First-principles data

According to r2SCAN-D4/SMD//B3LYP-D4, the aqueous cleavage of the Si-O bond of Si(OH)3-OSi(OH)3 (a cluster model of SiO2) by HF (4 further explicit waters, etchant at 1 mol/L, associative path) (remark: this method missed its lab check) has a Gibbs energy barrier at 25 °C (largest rise from the reactants or any minimum reached first) of 46.6 kJ/mol and a log10 of the Eyring rate per bond in s⁻¹ (25 °C, 1 mol/L of etchant) of 4.6.
According to ωB97M-V/C-PCM//B3LYP-D4, the cleavage of the Si-H bond of SiH(GeH3)2-H (a cluster model of SiGe) by F⁻ with NH4⁺ in aqueous solution (explicit solvation by 3 extra waters, 1 molar etchant in preassociated form, associative channel) (remark: this method missed its lab check) has a Gibbs energy barrier at 25 °C (largest rise from the reactants or any minimum reached first) of 99.3 kJ/mol and a log10 of the Eyring rate per bond in s⁻¹ (25 °C, 1 mol/L of preassociated etchant) of -4.6.
According to PBE0-D3(BJ)/SMD//B3LYP-D4, the HF-induced splitting of the Si–N bond in a water-solvated silicon nitride cluster (SiF3-N(SiH3)2) (no further explicit waters, etchant at 1 mol/L, associative path) (remark: this method missed its lab check; ωB97M-V's Si-N barriers are far below those from measured etch rates) has a Gibbs energy barrier at 25 °C (largest rise from the reactants or any minimum reached first) of 93.2 kJ/mol and a log10 of the Eyring rate per bond in s⁻¹ (25 °C, 1 mol/L of etchant) of -3.5.
According to PBE0-D3(BJ)/SMD//B3LYP-D4, the aqueous cleavage of the Si-O bond of Si-OH at a corner of the cage Si4O6, whose other corners bear H (a cluster model of SiO2) by OH⁻ (associative pathway, 3 additional explicit waters, etchant concentration 1 mol/L) (remark: this method missed its lab check) has a Gibbs energy barrier at 25 °C (largest rise from the reactants or any minimum reached first) of 63.8 kJ/mol and a log10 of the Eyring rate per bond in s⁻¹ (25 °C, 1 mol/L of etchant) of 1.6.